Pd<sub>12</sub>MnSb<sub>3</sub> [P4/mmm, no. 123]; DFT (r2SCAN); manganese 3d density of states at the Fermi energy per eV per manganese atom 0.068; palladium 4d density of states at the Fermi energy per eV per palladium atom 0.21; antimony 5s density of states at the Fermi energy per eV per antimony atom 0.038; antimony 5p density of states at the Fermi energy per eV per antimony atom 0.40
ZnPt<sub>6</sub>Mg<sub>5</sub> [Immm, no. 71]; DFT (r2SCAN); σ<sub>abs</sub>/V for a small spherical nanoparticle in water at λ = 400–700 nm 21 μm²/μm³; σ<sub>abs</sub>/V for a small spherical nanoparticle in water at λ = 700–1350 nm 3.8 μm²/μm³
C<sub>12</sub>H<sub>16</sub>O<sub>3</sub> [P-1, no. 2]; r²SCAN with spin–orbit coupling; electronic band gap at the r2SCAN+SOC level 2.97 eV
Pt<sub>2</sub>FeHf [P4/mmm, no. 123]; DFT (r2SCAN); σ<sub>abs</sub>/V for a small spherical nanoparticle in water at λ = 400–700 nm 9.4 μm²/μm³; σ<sub>abs</sub>/V for a small spherical nanoparticle in water at λ = 700–1350 nm 3.6 μm²/μm³
CrFeLi<sub>4</sub>O<sub>6</sub> [P1, no. 1]; r²SCAN+U shifted to the HSE06 gap; refractive index at 589 nm at 49° to the c axis 2.22; refractive index at 589 nm at 46° to the c axis 2.66; n(589 nm) at 19° from the b axis 2.78
C<sub>3</sub>H<sub>2</sub>F<sub>3</sub>N<sub>3</sub>S [P2<sub>1</sub>/c, no. 14]; r²SCAN+rVV10; conduction-band density-of-states effective mass 15 mₑ; effective conduction band density of states (300 K) 1.4e+21 per cm³; ΔE to next CB 0.00 eV; hole effective mass 8.6 mₑ; m*<sub>DOS</sub>,h 13 mₑ; effective DOS N<sub>v</sub> (T = 300 K) 1.2e+21 per cm³
AgTeF5 [C2/c]; DFT (r2SCAN); Ag 4d PDOS per atom integrated over occupied states 9.9; normalized first moment of the occupied Ag 4d projected density of states about the VBM -1.27 eV; Te 5s PDOS per atom integrated over occupied states 1.8; normalized first moment of the occupied Te 5s projected density of states about the VBM -9.04 eV; Te 5p PDOS per atom integrated over occupied states 1.3; normalized first moment of the occupied Te 5p projected density of states about the VBM -6.94 eV
Ti3PtC [Cmcm]; DFT (r2SCAN); shortest Ti–C bond length 2.11 angstrom; shortest Ti–Pt bond length 2.65 angstrom
Ca2La3NpN6 [P-1]; DFT (r2SCAN); shortest Np–N bond length 2.10 angstrom; shortest La–N bond length 2.45 angstrom; shortest Ca–N bond length 2.59 angstrom
InMnKBr<sub>4</sub> [P2<sub>1</sub>/m, no. 11]; hybrid DFT (HSE06); calculated VBM–CBM gap 4.00 eV
Ru<sub>2</sub>RbCsO<sub>8</sub> [C2/m, no. 12]; DFT (r2SCAN); conduction-band density-of-states effective mass 13 mₑ; effective conduction band density of states (300 K) 1.1e+21 per cm³; energy difference from the first conduction band to the next with the same spin 0.04 eV; hole effective mass 18 mₑ; m*<sub>DOS</sub>,h 15 mₑ; effective DOS N<sub>v</sub> (T = 300 K) 1.4e+21 per cm³
In<sub>2</sub>Sr<sub>2</sub>BaO<sub>6</sub> [I4mm, no. 107]; DFT (r2SCAN); barium electric field gradient (V<sub>zz</sub>) -11.6 ×10²¹ V/m²; asymmetry parameter η of the Ba EFG tensor 0.00; Ba quadrupolar coupling constant C<sub>Q</sub> (absolute value) 66.4 MHz; frequency of the uppermost Ba NQR line 33.2 MHz
WYO<sub>4</sub> [Cmmm, no. 65]; r²SCAN+U; maximum sphere-projected spin moment 0.44 μB
AgIrY<sub>2</sub> [Fm-3m, no. 225], 193Ir Mössbauer spectrum; DFT (r2SCAN); Ir Mössbauer isomer shift with respect to iridium metal 1.79 mm/s; QS(Ir) 0.00 mm/s
B<sub>5</sub>H<sub>11</sub> [P2<sub>1</sub>/c, no. 14]; r²SCAN+rVV10; mean Bader basin volume V<sub>Bader</sub> of B 4.8 Å³; mean Bader basin volume V<sub>Bader</sub> of H 10.1 Å³
C<sub>14</sub>H<sub>11</sub>NO<sub>2</sub>S [P-1, no. 2]; r²SCAN with spin–orbit coupling; SOC-induced valence-band spin splitting 0.00 meV; valence-band spin-splitting constant 0.00 eV Å; magnitude of the conduction-band spin splitting 0.00 meV; spin-splitting coefficient α<sub>CB</sub> 0.00 eV Å
Ba<sub>4</sub>Te<sub>2</sub>SeS [P2/m, no. 10]; r²SCAN+rVV10; hole mass along the b-axis 0.68 mₑ; hole effective mass m<sub>h</sub>* at 8° from [100] 0.77 mₑ; hole mass 8° off the ab-plane normal 1.1 mₑ
Ga<sub>4</sub>RuSr [Pmma, no. 51]; DFT (r2SCAN); real part of the dielectric function at 633 nm 6.6; optical dielectric constant (imaginary part, 633 nm) 20
NpTl<sub>2</sub>GeSe<sub>4</sub> [P2/m, no. 10]; r²SCAN+rVV10 shifted to the HSE06 gap; calculated excess of the optical onset over the energy gap 0.30 eV; energy at which direct absorption first reaches 10 per micrometre 2.18 eV; direct absorption coefficient at 589 nm 6.1 per μm; ideal solar conversion efficiency of a 0.5 micron thick PV cell without phonon-assisted absorption 23.7 %
Ce2SnH2 [I4/mmm]; DFT (r2SCAN); mean Bader basin volume V<sub>Bader</sub> of Ce 22.0 Å³; mean Bader basin volume V<sub>Bader</sub> of Sn 37.5 Å³; mean Bader basin volume V<sub>Bader</sub> of H 8.0 Å³
Y8Pd24Al [Pm-3m]; DFT (r2SCAN); Y 4d PDOS per atom integrated over occupied states 1.9; band center ε_4d − E<sub>F</sub> of occupied Y states -2.79 eV; Pd 4d PDOS per atom integrated over occupied states 9.3; band center ε_4d − E<sub>F</sub> of occupied Pd states -2.75 eV; Al 3p PDOS per atom integrated over occupied states 2.1; band center ε_3p − E<sub>F</sub> of occupied Al states -3.33 eV
InAuS<sub>2</sub> [Ibam, no. 72]; r²SCAN+rVV10; indium electric field gradient (V<sub>zz</sub>) -7.40 ×10²¹ V/m²; asymmetry parameter η of the In EFG tensor 0.16; In quadrupolar coupling constant C<sub>Q</sub> (absolute value) 138 MHz; frequency of the uppermost In NQR line 23.0 MHz; sulfur electric field gradient (V<sub>zz</sub>) -3.47 ×10²¹ V/m²; asymmetry parameter η of the S EFG tensor 0.09
spinel Al<sub>2</sub>CdSe<sub>4</sub>; DFT (r2SCAN); Cd 4d PDOS per atom integrated over occupied states 10; normalized first moment of the occupied Cd 4d projected density of states about the VBM -7.97 eV; Al 3p PDOS per atom integrated over occupied states 1.7; Se 4p PDOS per atom integrated over occupied states 4.7; normalized first moment of the occupied Se 4p projected density of states about the VBM -2.24 eV
BeLiRbF<sub>4</sub> [P6<sub>3</sub>, no. 173]; DFT (r2SCAN); electron mass m* in the basal (ab) plane 0.60 mₑ; electron effective mass along [001] 0.66 mₑ